r²SCAN predicts that MgNi2Ir (Cmmm, No. 65) has a Ni 3d PDOS per atom integrated over occupied states of 8.9, a normalized first moment of the occupied Ni 3d projected density of states about EF of -1.81 eV, an Ir 5d PDOS per atom integrated over occupied states of 8.1 and a normalized first moment of the occupied Ir 5d projected density of states about EF of -3.33 eV.

r²SCAN+rVV10 predicts that Sc4Te5Se (C2/m, No. 12) has a Se 4p PDOS per atom integrated over occupied states of 4.8 and a normalized first moment of the occupied Se 4p projected density of states about EF of -4.23 eV.

r²SCAN gives CaNi4Ga6 (P-6m2, No. 187) a Ni 3d PDOS per atom integrated over occupied states of 8.9, a normalized first moment of the occupied Ni 3d projected density of states about EF of -2.03 eV, a Ga 4s PDOS per atom integrated over occupied states of 1.2, a normalized first moment of the occupied Ga 4s projected density of states about EF of -6.59 eV, a Ga 4p PDOS per atom integrated over occupied states of 2.3 and a normalized first moment of the occupied Ga 4p projected density of states about EF of -3.90 eV.

r²SCAN predicts that Pd2AgCd3 (P4/mmm, No. 123) has a Pd 4d PDOS per atom integrated over occupied states of 9.6, a normalized first moment of the occupied Pd 4d projected density of states about EF of -2.87 eV, an Ag 4d PDOS per atom integrated over occupied states of 9.9, a normalized first moment of the occupied Ag 4d projected density of states about EF of -5.17 eV, a Cd 4d PDOS per atom integrated over occupied states of 10 and a normalized first moment of the occupied Cd 4d projected density of states about EF of -9.25 eV.

r²SCAN gives Cs2Ce(PO4)2 (P-3m1) a Cs 5p PDOS per atom integrated over occupied states of 6.0, a Cs 5p-band center vs. VBM (occupied states) of -6.21 eV, a Ce 5d PDOS per atom integrated over occupied states of 1.4, a Ce 5d-band center vs. VBM (occupied states) of -3.65 eV, a Ce 4f PDOS per atom integrated over occupied states of 0.9 and a Ce 4f-band center vs. VBM (occupied states) of -1.70 eV.

r²SCAN+rVV10 predicts that KNa2P (Pmmn, No. 59) has a K 3p PDOS per atom integrated over occupied states of 6.0, a K 3p-band center vs. VBM (occupied states) of -14.50 eV, a P 3p PDOS per atom integrated over occupied states of 4.7 and a P 3p-band center vs. VBM (occupied states) of -0.64 eV.

r²SCAN gives Sc4Ni3Al16 (P4/mmm, No. 123) a Sc 3d PDOS per atom integrated over occupied states of 2.1, a normalized first moment of the occupied Sc 3d projected density of states about EF of -2.32 eV, a Ni 3d PDOS per atom integrated over occupied states of 8.9, a normalized first moment of the occupied Ni 3d projected density of states about EF of -3.00 eV, an Al 3p PDOS per atom integrated over occupied states of 2.2 and a normalized first moment of the occupied Al 3p projected density of states about EF of -3.87 eV.

r²SCAN gives MnIr4CuGa2 (P4/mmm, No. 123) a Mn 3d PDOS per atom integrated over occupied states of 5.5, a normalized first moment of the occupied Mn 3d projected density of states about EF of -3.05 eV, an Ir 5d PDOS per atom integrated over occupied states of 8.1, a normalized first moment of the occupied Ir 5d projected density of states about EF of -3.07 eV, a Cu 3d PDOS per atom integrated over occupied states of 9.7 and a normalized first moment of the occupied Cu 3d projected density of states about EF of -2.61 eV.

r²SCAN+rVV10 predicts that C2H6NO4RbS2 (P21/c, No. 14) has a N 2p PDOS per atom integrated over occupied states of 4.1, a N 2p-band center vs. VBM (occupied states) of -2.47 eV, a H 1s PDOS per atom integrated over occupied states of 0.6, a H 1s-band center vs. VBM (occupied states) of -4.95 eV, a S 3p PDOS per atom integrated over occupied states of 1.5 and a S 3p-band center vs. VBM (occupied states) of -6.29 eV.

r²SCAN gives BaLaNi4Si2 (P-6m2, No. 187) a Ni 3d PDOS per atom integrated over occupied states of 8.9, a normalized first moment of the occupied Ni 3d projected density of states about EF of -2.02 eV, a Si 3p PDOS per atom integrated over occupied states of 3.4 and a normalized first moment of the occupied Si 3p projected density of states about EF of -3.39 eV.

r²SCAN+rVV10 predicts that Au2O(SeO3)2 (Pba2) has an Au 5d PDOS per atom integrated over occupied states of 8.8, an Au 5d-band center vs. VBM (occupied states) of -3.68 eV, a Se 4p PDOS per atom integrated over occupied states of 2.1, a Se 4p-band center vs. VBM (occupied states) of -5.33 eV, an O 2p PDOS per atom integrated over occupied states of 4.8 and an O 2p-band center vs. VBM (occupied states) of -3.39 eV.

r²SCAN+U predicts that BeMnPaO5 (C2/c, No. 15) has an O 2p PDOS per atom integrated over occupied states of 4.8 and an O 2p-band center vs. VBM (occupied states) of -2.51 eV.

r²SCAN predicts that Ti2Ir2Cu2GaAl (P-4m2) has a Ga 4s PDOS per atom integrated over occupied states of 1.2, a normalized first moment of the occupied Ga 4s projected density of states about EF of -7.67 eV, a Ga 4p PDOS per atom integrated over occupied states of 2.7, a normalized first moment of the occupied Ga 4p projected density of states about EF of -3.89 eV, an Al 3p PDOS per atom integrated over occupied states of 2.6 and a normalized first moment of the occupied Al 3p projected density of states about EF of -3.87 eV.

r²SCAN predicts that Sc2Ir3Al (P63/mmc) has a Sc 3d PDOS per atom integrated over occupied states of 1.8, a normalized first moment of the occupied Sc 3d projected density of states about EF of -2.31 eV, an Ir 5d PDOS per atom integrated over occupied states of 8.1, a normalized first moment of the occupied Ir 5d projected density of states about EF of -2.95 eV, an Al 3p PDOS per atom integrated over occupied states of 2.3 and a normalized first moment of the occupied Al 3p projected density of states about EF of -3.96 eV.

r²SCAN gives Mg2PtSn2 (C2/m) a Pt 5d PDOS per atom integrated over occupied states of 9.2, a normalized first moment of the occupied Pt 5d projected density of states about EF of -3.75 eV, a Sn 5s PDOS per atom integrated over occupied states of 1.6, a normalized first moment of the occupied Sn 5s projected density of states about EF of -7.58 eV, a Sn 5p PDOS per atom integrated over occupied states of 3.3 and a normalized first moment of the occupied Sn 5p projected density of states about EF of -3.08 eV.

r²SCAN predicts that ScZrCo2 (P4/mmm, No. 123) has a Sc 3d PDOS per atom integrated over occupied states of 1.9, a normalized first moment of the occupied Sc 3d projected density of states about EF of -1.84 eV, a Zr 4d PDOS per atom integrated over occupied states of 3.2, a normalized first moment of the occupied Zr 4d projected density of states about EF of -2.41 eV, a Co 3d PDOS per atom integrated over occupied states of 7.8 and a normalized first moment of the occupied Co 3d projected density of states about EF of -2.08 eV.

r²SCAN predicts that Mg2Ni2PtZn5 (P4/mbm) has a Ni 3d PDOS per atom integrated over occupied states of 9.2, a normalized first moment of the occupied Ni 3d projected density of states about EF of -1.86 eV, a Pt 5d PDOS per atom integrated over occupied states of 9.4, a normalized first moment of the occupied Pt 5d projected density of states about EF of -3.52 eV, a Zn 3d PDOS per atom integrated over occupied states of 10 and a normalized first moment of the occupied Zn 3d projected density of states about EF of -7.68 eV.

r²SCAN predicts that La3Zn4In7 (C2/m, No. 12) has a La 5d PDOS per atom integrated over occupied states of 2.4, a normalized first moment of the occupied La 5d projected density of states about EF of -2.08 eV, a La 4f PDOS per atom integrated over occupied states of 0.1, a normalized first moment of the occupied La 4f projected density of states about EF of -1.44 eV, a Zn 3d PDOS per atom integrated over occupied states of 9.9 and a normalized first moment of the occupied Zn 3d projected density of states about EF of -7.61 eV.

r²SCAN gives Sc2Ir2Ga3 (C2/m, No. 12) a Sc 3d PDOS per atom integrated over occupied states of 1.8, a normalized first moment of the occupied Sc 3d projected density of states about EF of -2.39 eV, an Ir 5d PDOS per atom integrated over occupied states of 8.1, a normalized first moment of the occupied Ir 5d projected density of states about EF of -2.98 eV, a Ga 4s PDOS per atom integrated over occupied states of 1.1 and a normalized first moment of the occupied Ga 4s projected density of states about EF of -7.12 eV.

r²SCAN gives Y2Zn5Ga (Cmcm, No. 63) a Ga 4p PDOS per atom integrated over occupied states of 3.1 and a normalized first moment of the occupied Ga 4p projected density of states about EF of -2.02 eV.

r²SCAN+rVV10 predicts that C10H8CdCl2I2N2 (P21/c, No. 14) has a C 2p PDOS per atom integrated over occupied states of 2.8, a C 2p-band center vs. VBM (occupied states) of -5.79 eV, an I 5p PDOS per atom integrated over occupied states of 5.6, an I 5p-band center vs. VBM (occupied states) of -1.28 eV, a Cl 3p PDOS per atom integrated over occupied states of 5.1 and a Cl 3p-band center vs. VBM (occupied states) of -3.78 eV.

r²SCAN gives ScMgZn6 (Amm2) a Sc 3d PDOS per atom integrated over occupied states of 2.5, a normalized first moment of the occupied Sc 3d projected density of states about EF of -1.70 eV, a Zn 3d PDOS per atom integrated over occupied states of 10 and a normalized first moment of the occupied Zn 3d projected density of states about EF of -7.65 eV.

r²SCAN+U gives PbNi2F6 (P-31m) a Pb 6s PDOS per atom integrated over occupied states of 1.9, a Pb 6s-band center vs. VBM (occupied states) of -4.65 eV, a Pb 6p PDOS per atom integrated over occupied states of 0.6, a Pb 6p-band center vs. VBM (occupied states) of -3.93 eV, a Ni 3d PDOS per atom integrated over occupied states of 8.1 and a Ni 3d-band center vs. VBM (occupied states) of -2.02 eV.

r²SCAN+U predicts that CsBaCoF6 (Imma, No. 74) has a Cs 5p PDOS per atom integrated over occupied states of 6.0, a Cs 5p-band center vs. VBM (occupied states) of -4.80 eV, a Ba 5p PDOS per atom integrated over occupied states of 5.9, a Ba 5p-band center vs. VBM (occupied states) of -8.91 eV, a Co 3d PDOS per atom integrated over occupied states of 6.6 and a Co 3d-band center vs. VBM (occupied states) of -4.42 eV.

r²SCAN predicts that ScZrAg6 (Pmm2) has a Sc 3d PDOS per atom integrated over occupied states of 1.9, a normalized first moment of the occupied Sc 3d projected density of states about EF of -2.11 eV, a Zr 4d PDOS per atom integrated over occupied states of 3.2, a normalized first moment of the occupied Zr 4d projected density of states about EF of -2.16 eV, an Ag 4d PDOS per atom integrated over occupied states of 9.8 and a normalized first moment of the occupied Ag 4d projected density of states about EF of -5.21 eV.

r²SCAN predicts that Y(TeO3)Br (Pnma) has an Y 4d PDOS per atom integrated over occupied states of 1.2, an Y 4d-band center vs. VBM (occupied states) of -2.55 eV, a Te 5s PDOS per atom integrated over occupied states of 1.3, a Te 5s-band center vs. VBM (occupied states) of -7.75 eV, a Te 5p PDOS per atom integrated over occupied states of 1.9 and a Te 5p-band center vs. VBM (occupied states) of -3.89 eV.

r²SCAN predicts that Nb8PdGe2Sb4 (I-42m) has a Nb 4d PDOS per atom integrated over occupied states of 4.4, a normalized first moment of the occupied Nb 4d projected density of states about EF of -2.56 eV, a Pd 4d PDOS per atom integrated over occupied states of 9.4, a normalized first moment of the occupied Pd 4d projected density of states about EF of -3.65 eV, a Ge 4s PDOS per atom integrated over occupied states of 1.2 and a normalized first moment of the occupied Ge 4s projected density of states about EF of -10.23 eV.

r²SCAN gives BiScTaO6 (P42nm, No. 102) a Bi 6s PDOS per atom integrated over occupied states of 1.5, a normalized first moment of the occupied Bi 6s projected density of states about EF of -8.58 eV, a Bi 6p PDOS per atom integrated over occupied states of 1.1, a normalized first moment of the occupied Bi 6p projected density of states about EF of -5.00 eV, a Sc 3d PDOS per atom integrated over occupied states of 1.1 and a normalized first moment of the occupied Sc 3d projected density of states about EF of -3.75 eV.

r²SCAN gives NbFeNiRh (Pmmm) a Rh 4d PDOS per atom integrated over occupied states of 8.3 and a normalized first moment of the occupied Rh 4d projected density of states about EF of -3.46 eV.

r²SCAN gives Rb2PdCl2F4 (I4/mmm, No. 139) a Rb 4p PDOS per atom integrated over occupied states of 6.0, a Rb 4p-band center vs. VBM (occupied states) of -8.08 eV, a Pd 4d PDOS per atom integrated over occupied states of 7.8, a Pd 4d-band center vs. VBM (occupied states) of -3.35 eV, a Cl 3p PDOS per atom integrated over occupied states of 5.4 and a Cl 3p-band center vs. VBM (occupied states) of -1.11 eV.

r²SCAN gives YS2 (yttrium disulfide) (Pnma, No. 62) an Y 4d PDOS per atom integrated over occupied states of 1.8, a S 3p PDOS per atom integrated over occupied states of 4.6 and a S 3p-band center vs. VBM (occupied states) of -3.32 eV.

r²SCAN gives Ag2Zn4Al5 (Pbam, No. 55) an Ag 4d PDOS per atom integrated over occupied states of 9.7, a normalized first moment of the occupied Ag 4d projected density of states about EF of -5.86 eV, a Zn 3d PDOS per atom integrated over occupied states of 9.9, a normalized first moment of the occupied Zn 3d projected density of states about EF of -8.01 eV, an Al 3p PDOS per atom integrated over occupied states of 2.6 and a normalized first moment of the occupied Al 3p projected density of states about EF of -4.20 eV.